First-principles data

crystal & case & functional & remark & average interatomic distance in the bonds that stretch [angstrom] \\
\hline
H-terminated Si(110) (apart from the reaction site) & band of the Si-H stretch of SiH bonded to Ge and two Si (one mode per cell) at the reacting site after the step AsH3(g) → AsH2* + H* (at two bonded surface atoms (bare Ge and bare Ge)), in-plane cell area of 1.3 nm² & rev-vdW-DF2 & the product may have lower forms & 1.507 \\